First-principles data

rhombohedral Na2HfO6H6 (space group R-3, no. 148) | a symmetry test for polarity (on r2SCAN+rVV10's structure) | intrinsic coercive field: 0.0 MV/cm
rhombohedral WO3 (space group R3c, no. 161) | a switching path (energies and Berry phases in r2SCAN) | intrinsic coercive field: 6.9 MV/cm
monoclinic CsHSO4 (space group P21/m, no. 11) | a symmetry test for polarity (on r2SCAN+rVV10's structure) | intrinsic coercive field: 0.0 MV/cm
Li3LaAs2 (space group P-3m1) | a symmetry test for polarity (on r2SCAN+rVV10's structure) | intrinsic coercive field: 0.0 MV/cm